rhombohedral Cr₃Ag₂SbS₈ (R3̄m) | r²SCAN | rms displacement at 298 K (Ag, c) 0.101 Å | rms displacement at 298 K (Ag, perpendicular to c) 0.122 Å | rms displacement at 298 K (Cr, c) 0.079 Å | rms displacement at 298 K (Cr, perpendicular to c) 0.080 Å | rms displacement at 298 K (Sb, c) 0.074 Å | rms displacement at 298 K (Sb, perpendicular to c) 0.087 Å